DFT results

PBE run on GaAlSb2 in P-4m2, -3% biaxial strain in the (001) plane, other dimensions held finished: lowest ω_opt(Γ) (< 0 if imaginary) = 50.61 cm-1
SevenNet-0+D3(BJ) (machine-learned potential) run on YScAl2O6 in P-3m1 finished: lowest ω_opt(Γ) (< 0 if imaginary) = 121.9 cm-1
SevenNet-0 (machine-learned potential) run on Sr2TaSnO6 in P4/mmm finished: lowest ω_opt(Γ) (< 0 if imaginary) = 34.79 cm-1
SevenNet-l3i5 (machine-learned potential) run on In2AsF in P4/nmm finished: lowest ω_opt(Γ) (< 0 if imaginary) = -31.03 cm-1
PBE+D3(BJ) run on trigonal Te in P3121 finished: lowest ω_opt(Γ) (< 0 if imaginary) = 80.88 cm-1
PBE run on TaIr2Ag in Fm-3m finished: lowest ω_opt(Γ) (< 0 if imaginary) = 128.3 cm-1
PBE run on Mn2AuZn in P4/mmm (remark: not the ground state) finished: lowest ω_opt(Γ) (< 0 if imaginary) = 106.6 cm-1
LDA run on matlockite PbFCl, -2.25% (001) biaxial strain finished: lowest ω_opt(Γ) (< 0 if imaginary) = 56.97 cm-1
LDA run on GeSiC2 in P-4m2 finished: lowest ω_opt(Γ) (< 0 if imaginary) = 285.9 cm-1
PBEsol+D3 run on BiSbSe2Te in R3m finished: lowest ω_opt(Γ) (< 0 if imaginary) = 59.05 cm-1
PBEsol run on CoAl3 in P4/mmm, +0.8% (001) biaxial strain finished: lowest ω_opt(Γ) (< 0 if imaginary) = 101.2 cm-1
PET-MAD-S 1.6 (machine-learned potential) run on ordered Ta0.5Nb0.5As0.375P0.625 in Pm finished: lowest ω_opt(Γ) (< 0 if imaginary) = 67.09 cm-1